Simulation summary

| Crystal | Symmetry | Case | Functional | Remark | Result |
|---|---|---|---|---|---|
| ZrO2 | P42/nmc | holes | PBEsol on HSE06 bands + spin-orbit coupling | The mobility isn't shown to be converged with the carriers' mesh of wavevectors; At their thermal speed the carriers would travel less than 0.5 nm between collisions, so transport in bands, which the calculation assumes, doesn't hold | carrier drift mobility (300 K) 3.6 cm²/Vs; density-of-states-weighted mobility at 300 K 94 cm²/Vs; diffusivity D (T = 300 K) 0.093 cm²/s; transport relaxation time τ at 300 K 4.0 fs; conductivity effective mass at 300 K 2.0 m0; m*_DOS (all valleys, 300 K) 8.8 m0 |
| wurtzite CdSe | P63mc | holes | PBEsol on HSE06 bands + spin-orbit coupling | - | carrier drift mobility (300 K) 48 cm²/Vs; density-of-states-weighted mobility at 300 K 44 cm²/Vs; diffusivity D (T = 300 K) 1.2 cm²/s; transport relaxation time τ at 300 K 26 fs; acoustic-mode share of the electrical resistance to the nearest 5 per cent 5; conductivity effective mass at 300 K 0.94 m0 |
| chalcopyrite MgGeAs2 | - | electron transport | PBEsol on HSE06 bands | - | carrier drift mobility (300 K) 3700 cm²/Vs; density-of-states-weighted mobility at 300 K 130 cm²/Vs; diffusivity D (T = 300 K) 96 cm²/s; transport relaxation time τ at 300 K 250 fs; acoustic-mode share of the electrical resistance to the nearest 5 per cent 5; conductivity effective mass at 300 K 0.12 m0 |